- amorphous Si52N56H16 (a model of Si-rich SiN:H at 13 at.% H concentration), reaction Si-N + HCl → Si-Cl + H-N of one molecule with one Si-N bond, for one 1.71 Å Si–N linkage taken as typical, its target Si having 4 bonds to N and its leaving N bridging 3 Si at 105° and 117° to the linkage, with the molecule at the site before reaction: r2SCAN+rVV10 (remark: the glass is a bond-switching model) distance from the attacked Si to the leaving N 1.72 Å, distance from the attacked Si to the molecule's Cl 3.93 Å, distance from the molecule's Cl to the transferred H 1.32 Å, distance from the leaving N to the transferred H 3.47 Å
- Si at the Σ5 (001) twist grain boundary in fcc Ir, 1.35 solute atoms per nm²: RPBE (remark: the same calculation in r2SCAN missed its lab check) segregation energy from its most stable site in bulk Ir (negative if bound) (most stable site) -0.73 eV
- Si2Cl6(ads) → SiCl2SiCl3(ads) + Cl(ads) on Si-terminated PtSi(011), axes b < a < c, at an Pt precoverage of 17.7 nm⁻², surface cell area 1.58 nm²: r2SCAN+rVV10//rev-vdW-DF2 (remark: the same calculation in rev-vdW-DF2 missed its lab check on clean surfaces' barriers; it binds differently on the clean surface) energy of the transition state less that on the clean surface, both relative to the gas -0.64 eV
- near-interface H_i at the GaN(0001)/pseudomorphic Al0.5Ga0.5N interface, 6.3 Å deep on the Al0.5Ga0.5N side of interface 1 with Ga-polar (0001) GaN, q = +1: 1 Ga + 1 N neighbours, q = -1: 2 Al + 1 Ga neighbours: HISS (remark: one site in one model; its depth differs with its charge; the same calculation in HSE06 missed its lab check) transition level above valence band of GaN (+1/-1) 3.28 eV
- β-ZrF4 (-111) surface, reaction ZrH3* + F* + H2(g) → ZrH4* + HF(g) at a top Zr atom (originally bonded to 6 F), 1.80 nm² surface cell: r2SCAN+rVV10 (remark: not checked against measurements) reaction energy of the ligand's uptake 1.51 eV
- Si0.5Ge0.5(100) with OH and H coadsorbed at the Si and Ge sites, respectively, of every dimer, on alternate sides of the row, N atom (in C8H26N4Sn; bonded to 2 C and Sn; accepting an H bond from O) of reacted Sn(NMe2)4 (turned into C8H26N4Sn (with H2 from the slab, on Ge)), adsorbate coverage of 0.82 per nm²: r2SCAN on r2SCAN+rVV10 geometries (remark: one random arrangement of the alloy; other products may be lower) Bader charge of N (ground state) -1.26 e, Bader charge of N (with the core hole, counting its charge) -1.19 e, adsorbate's gain of Bader electrons with the core hole (which overstates the charge transfer) 0.31
- Au (Fm-3m), Sn migration by the vacancy mechanism, path: the lowest for long-range travel, on Au's site, paired with a vacancy of Au: RPBE migration barrier 0.49 eV
- GaSb (F-43m), recoiling Sb atom, bonded to 4 Ga, 144-atom cell at 0 K, kicked along [-0.08 -1 -0.75], 33° from pointing at a bonded neighbour, on a line that passes 0.7 Å from the Sb atom 4.3 Å ahead: r2SCAN molecular dynamics (remark: not checked against measurements; from the kinematics of one head-on collision with a free atom) minimum Xe ion energy to give the threshold recoil (for any lasting damage) 16.4 eV, minimum electron energy to give the threshold recoil (for any lasting damage) 580 keV
- GaSb (F-43m) with Te replacing 3.12% of the Sb atoms (5.5×10²⁰ cm⁻³), ordered neutral dopants, r2SCAN+rVV10 lattice parameters of the pristine host, spin-orbit coupling neglected: TASK on r2SCAN geometries (remark: not checked against measurements) number of free electrons per dopant 1
- TaAs (I41md), free-standing 2.93 nm thick (001) film, 20 atomic layers, unlike faces with the top one Ta-terminated: PBEsol on rescaled r2SCAN geometries (remark: not checked against measurements) excess energy over the bulk crystal (0 K) 0.175 eV/atom, excess energy per nominal surface area (0 K) 2.39 J/m²
- polar o-HfO2 co-doped on the cation sublattice with Sr (6.25%) and Nb (12.5%), zero pressure, one Hf26Nb4Sr2O64 SQS: GGA-PBEsol mean static permittivity (at fixed strain) 26.6, static permittivity along the long axis a (at fixed strain) 22.6, static permittivity along b (at fixed strain) 30.8, static permittivity along the polar axis c (at fixed strain) 26.4
- CH3CCHC(CH3)O(ads) → CH3C(O)CHCCH2(ads) + H(ads) on RuAl(110) with mixed Al/Ru termination: harmonic transition-state theory on r2SCAN+rVV10//rev-vdW-DF2 (remark: the same calculation in rev-vdW-DF2 missed its lab check on barriers; the slab's lower magnetic state isn't used) log10 of the forward rate constant in s⁻¹ (200 °C) 11.1, log10 of the forward rate constant in s⁻¹ (300 °C) 11.4, log10 of the forward rate constant in s⁻¹ (400 °C) 11.6, log10 of the backward rate constant in s⁻¹ (300 °C, per site at unit coverages) 7.1
- hydroxylated α-Al2O3(0001), with 5.1 terminal OH and 5.1 bridging OH per nm², etch step *Al + *OH + HI(g) → *Al-I + H2O(g) (HI turning OH into H2O), 1.37 nm² cell: r2SCAN+rVV10 (remark: the saddle covers only a later part of the step; the saddle may be that of another motion; so low a frequency is only rough) lower bound on the transition state's imaginary frequency 24 cm-1
- Ru2Al3 (I4/mmm), anti-site disordering, LRO parameter η = 0.75 (η = 1 perfectly ordered, η = 0 random), spins initialized parallel: GGA-PBEsol (remark: relaxed without spin) density 6.84 g/cm³, volume change from the perfect crystal with as many sites (uncertain by 0.5 points or more) 2.0 %
- the gas-phase reaction Hf(MeCp)2(CH3)2 + Si(NH2)4 → Hf(MeCp)(CH3)2(NH2) + Si(NH2)3(cyclo[C(CH3)CHCHCHCH]), second reactant: a molecular model of an amino group; surface modeled: silicon nitride: PW6B95-D3(BJ)//ωB97X-D3(BJ) (remark: not checked against measurements) reaction enthalpy at 298 K 166.5 kJ/mol
- monoclinic HfO2 (P21/c), F on O's site next to Sc on Hf's site, charge +1, spin 1/2, on the O site with 3 Hf at a mean 2.08 Å, about C1 symmetry: HSE06 net spin on all the F atoms 0.01 electrons, net spin on all the Hf atoms -0.03 electrons, net spin on all the O atoms 1.03 electrons, net spin on all the Sc atoms -0.01 electrons
- GaN(11-20) clean surface, reaction Mg(C5H5)2(g) → MgC5H5* + C5H5* (dissociative adsorption; MgC5H5 goes to the Ga atom and C5H5 to the N atom) at two top atoms that face each other across a trough (bare Ga and bare N), 1.14 nm² surface cell: r2SCAN+rVV10 (remark: not checked against measurements; one fragment hasn't reached its own site) reaction energy (from the separated reactants to the product) -0.60 eV
- reaction Ru(acac)3* → Ru(acac)2* + acac* on Ru(10-15) precovered with 4.1 CH3 per nm², 1.69 nm² cell, acac: acetylacetonate: RPBE//rev-vdW-DF2 energy of the transition state less that on the clean surface, both relative to the gas 3.22 eV
- rutile TiO2 with 1 Ti replaced by In and 1 interstitial lithium in a supercell of 16 formula units, lowest-energy config. found, stress = 0, SG P1, ideal rutile axes, a ≤ b: r2SCAN+rVV10 (remark: this method missed its lab check; the rutile cell can't hold a distortion that may lower it; undoped rutile TiO2 comes out much too soft) soft-mode frequency along a 60 cm-1, soft-mode frequency along b 60 cm-1, soft-mode frequency along c 180 cm-1, soft-mode share of the ionic permittivity along a 0.21, soft-mode share of the ionic permittivity along b 0.25, soft-mode share of the ionic permittivity along c 0.21
- interstitial O just below the surface of Mo/Si-terminated tetragonal MoSi2(110), most favorable subsurface site in the 2.15–4.3 Å depth range for the most weakly adsorbed atom at a coverage of 5.6 O atoms per nm² (3 per supercell), the rest left on the surface: r2SCAN+rVV10 on rescaled rev-vdW-DF2 geometries (remark: the same calculation in rev-vdW-DF2 missed its lab check on pure metals) energy relative to O on the surface 4.06 eV
- cubic zinc sulphide, interstitial hydrogen atom (H_{i}): DD-RSH-CAM (remark: this method missed its lab check) transition level above valence band (+1/-1) 2.60 eV, transition level below conduction band (+1/-1) 1.49 eV
- interstitial F in a stack of amorphous Al2O3 between Ru(0001) electrodes, 3.5 Å inside the electrode from interface 2, 10.5×10¹³ per cm²: GGA-PBEsol (remark: one site in one model) Bader charge of the F atom -0.67 e
- 4H-silicon carbide (P63mc), silver-for-silicon substitution (Ag_{Si}), 4H polytype, charge +1, spin 1, on the hexagonal site of Si, about C1 symmetry, nucleus: Si with 4 C at 1.85 to 1.89 Å, 1.85 Å from the atom with the most spin: HSE06 (remark: the isotropic part lacks core polarization) isotropic ²⁹Si hyperfine coupling a 11.2 MHz, axial ²⁹Si hyperfine coupling b (A∥ = a + 2b) -0.30 MHz
- Si (Fd-3m), S on Si's site at the Frank partial of interstitial type, Burgers vector 1/3⟨111⟩, line along ⟨110⟩, fault plane (111), core structure: 5/7 ring, with every atom fourfold, one defect per 15.4 Å of line: dielectric-dependent r2SCAN hybrid on r2SCAN geometries (remark: the same calculation in r2SCAN missed its lab check) binding energy to the dislocation (positive if they attract, Fermi level at mid-gap, charge 0 at the core and +1 in the bulk) 1.57 eV